gaseous SiF2(NEtMe), name: (ethylmethylamido)difluorosilicon by ωB97M-V//ωB97X-D3(BJ) → Si 3s share of the orbital emptied by vertical ionization 29 %, Si 3p share of the orbital emptied by vertical ionization 26 %, N 2p share of the orbital emptied by vertical ionization 21 %, F 2p share of the orbital emptied by vertical ionization 10 %, share of the orbital emptied by vertical ionization that lies outside the free atoms' occupied shells 6 %, root-mean-square radius of the orbital emptied by vertical ionization 1.8 Å
gaseous SiCl2(NHMe2), name: dichloro(dimethylamine)silicon by ωB97M-V//ωB97X-D3(BJ) → Si 3s share of the orbital emptied by vertical ionization 32 %, Si 3p share of the orbital emptied by vertical ionization 31 %, Cl 3p share of the orbital emptied by vertical ionization 27 %, root-mean-square radius of the orbital emptied by vertical ionization 1.9 Å